Simulation summary

When the Au/BeTe(110) interface is calculated with r2SCAN with HSE06 band edges (remark: this method failed a lab check: a barrier's change between two contacts on one III–V crystal; this method failed a lab check: a barrier's change between two nitrides or other such compounds on Si or Ge), the Ec − EF at the interface is 1.67 eV and the EF − Ev at the interface is 0.743 eV.

When the Mo(110)/GaAs(110) interface is calculated with r2SCAN+rVV10 with HSE06 band edges (remark: this method failed a lab check: a barrier's change between two metals on one substrate), the Ec − EF at the interface is 0.478 eV and the EF − Ev at the interface is 0.828 eV. In experiments on Mo on GaAs, the Schottky barrier for electrons is 0.8 eV (sputtered contact) and the Schottky barrier for holes is 0.575 eV (p++ heavily doped).

We ran r2SCAN+rVV10 with HSE06 band edges on the TmTl(110)/SmSF(001) interface (remark: this method failed a lab check: a barrier's change between two metals on one substrate; 4f levels left out) and found that its Ec − EF at the interface is -0.383 eV and its EF − Ev at the interface is 2.42 eV.

We ran r2SCAN+rVV10 with HSE06 band edges on I4/mmm MoSi2(001) on P3121 GeO2(10-11) (remark: this method failed a lab check: a barrier's change between two metals on one substrate) and found that its Ec − EF at the interface is 0.872 eV and its EF − Ev at the interface is 4.56 eV.

We ran r2SCAN+rVV10 with HSE06 band edges on the Mo3B2(100)/Mg2SiO4(100) interface (remark: this method failed a lab check: a barrier's change between two metals on one substrate) and found that its Ec − EF at the interface is 2.03 eV and its EF − Ev at the interface is 4.75 eV.

When P63/mmc Re(10-10) on Fd-3m MgAl2O4(100), fit 3 is calculated with r2SCAN+rVV10 with HSE06 band edges (remark: this method failed a lab check: a barrier's change between two metals on one substrate), the Ec − EF at the interface is 2.98 eV and the EF − Ev at the interface is 4.29 eV.

We ran r2SCAN+rVV10 with HSE06 band edges on Fm-3m NbN(100) on Fm-3m BaS(100) (remark: this method failed a lab check: a barrier's change between two metals on one substrate) and found that its Ec − EF at the interface is 0.241 eV and its EF − Ev at the interface is 2.82 eV.

When monolayer SnS2/RuO2(110) is calculated with r2SCAN+rVV10 with HSE06 band edges (remark: this method failed a lab check: a barrier's change between two contacts, against spectra), the Ec − EF at the interface is 0.641 eV and the EF − Ev at the interface is 1.82 eV.

We ran r2SCAN+rVV10 with HSE06 band edges on the Al(100)/TeO3(11-20) interface, lattice match 2 (remark: this method failed a lab check: a barrier's change between two metals on one substrate) and found that its Ec − EF at the interface is -0.407 eV and its EF − Ev at the interface is 3.55 eV.

We ran r2SCAN+rVV10 with HSE06 band edges on the Al(100)/Rb2HgO2(001) interface (remark: this method failed a lab check: a barrier's change between two metals on one substrate) and found that its Ec − EF at the interface is 2.65 eV and its EF − Ev at the interface is 0.738 eV.

We ran r2SCAN+rVV10 with HSE06 band edges on Cu(111) deposited on TeO2(101) (paratellurite structure) and found that its Ec − EF at the interface is 1.52 eV.

We ran r2SCAN+rVV10 with HSE06 band edges on the TiN(100)/AcOBr(001) interface (remark: this method failed a lab check: a barrier's change between two metals on one substrate) and found that its Ec − EF at the interface is 0.417 eV and its EF − Ev at the interface is 4.77 eV.